Q: What does LDA give for SrYCoO4 [I4mm]?
A: The theoretical band gap is 0.0 eV.

Task: estimate the PBE result for SnMg₂GeO₆ [#146].
Answer: theoretical band gap 3.0 eV